| compound | symmetry | case | method | remark | surface energy [J/m²] | measured |
|---|---|---|---|---|---|---|
| CdSn$_4$Te$_5$ (100) surface | I4/m, no. 87 | t$_{film}$ = 9.8 Å | PET-OMAD-S (machine-learned potential) | - | 0.29 | - |
| BiCaRh (010) surface | Pnma, no. 62 | t$_{film}$ = 4.7 Å | DFT-PBEsol | - | 0.69 | - |
| AgCl$_6$Rb$_2$Rh (11-20) surface | P-3m1, no. 164 | t$_{film}$ = 10.4 Å | PET-OMat-S+D3(BJ) (machine-learned potential) | - | 0.27 | - |
| Mg$_3$O$_8$V$_2$ (0001) surface | R-3m, no. 166 | t$_{film}$ = 9.1 Å | hybrid DFT (HSE06) | - | 1.63 | - |
| Bi$_2$SSe$_2$ (010) surface | Pnma, no. 62 | t$_{film}$ = 4.1 Å | r²SCAN+D3(BJ)-ATM | doubtful: it includes the strain energy of another functional's geometry | 0.32 | - |
| Bi$_2$O$_2$S$_3$Sr$_2$ (010) surface | C2/m, no. 12 | t$_{film}$ = 5.9 Å | DFT (r2SCAN) | - | 0.93 | - |
| Hf$_5$Sb$_2$Sn (101) surface | I4/mcm, no. 140 | t$_{film}$ = 10.0 Å | DFT-PBEsol | - | 1.41 | - |
| BTi (100) surface | Cmcm, no. 63 | t$_{film}$ = 9.8 Å | DFT-PBEsol | - | 3.46 | - |
| HfN$_5$Sc$_4$ (010) surface | Immm, no. 71 | t$_{film}$ = 8.9 Å | DFT-PBEsol | - | 1.47 | - |
| Ge$_2$PbSr$_2$ (100) surface | Cmmm, no. 65 | t$_{film}$ = 6.0 Å | MACE-MPA-0 (machine-learned potential) | - | 0.59 | - |
| HfPdAu2 | Pmmn | (001) surface, 5.0 Å film | hybrid DFT (HSE06) | doubtful: it includes the strain energy of another functional's geometry | 1.27 | - |
| Al$_2$InNi$_3$ (110) surface | P4/mmm, no. 123 | t$_{film}$ = 6.2 Å | DFT (LDA) | doubtful: it includes the strain energy of another functional's geometry | 1.70 | - |
| MgPd6Ag5 | Cmmm | (010) surface, 18.0 Å film | MS0 | doubtful: it includes the strain energy of another functional's geometry | 1.31 | - |
| F$_6$Ni$_2$Sr (11-20) surface | P-31m, no. 162 | t$_{film}$ = 5.2 Å | r²SCAN+rVV10 | doubtful: it includes the strain energy of another functional's geometry | 0.75 | - |
| Pt$_6$Zn$_5$Zr (010) surface | Cmmm, no. 65 | t$_{film}$ = 12.0 Å | hybrid DFT (HSE06) | doubtful: it includes the strain energy of another functional's geometry | 1.71 | - |
| Al | P4132 | (001) surface, 6.9 Å film | DFT (r2SCAN) | - | 0.94 | Al (fcc, Fm-3m): mean surface energy 1.169 J/m² (polycrystal, ultrasonic measurement) |
| CaAu2GaAl | P4/nmm | (100) surface, 6.5 Å film | DFT (r2SCAN) | - | 0.99 | - |
| Pb$_2$SeTe (100) surface | Pmn2$_1$, no. 31 | t$_{film}$ = 6.8 Å | hybrid DFT (HSE06) | - | 0.38 | - |
| Rh$_3$V$_2$ (110) surface | Immm, no. 71 | t$_{film}$ = 6.5 Å | DFT (r2SCAN) | - | 2.27 | - |
| Fe$_2$MnNi$_3$ (100) surface | P4/nmm, no. 129 | t$_{film}$ = 7.0 Å | hybrid DFT (HSE06) | doubtful: it includes the strain energy of another functional's geometry | 1.54 | - |
| V3PO7 | R3m | (11-20) surface, 4.0 Å film | SevenNet-l3i5 (machine-learned potential) | - | 1.40 | - |
| TiW$_3$ (010) surface | Immm, no. 71 | t$_{film}$ = 4.4 Å | MS-B86bl | doubtful: it includes the strain energy of another functional's geometry | 3.01 | - |
| AgAlAuY (110) surface | F-43m, no. 216 | t$_{film}$ = 7.1 Å | DFT (r2SCAN) | - | 1.04 | - |
| BiGaSr$_4$ (001) surface | C2/c, no. 15 | t$_{film}$ = 12.3 Å | PET-MAD-S 1.6 (machine-learned potential) | - | 0.48 | - |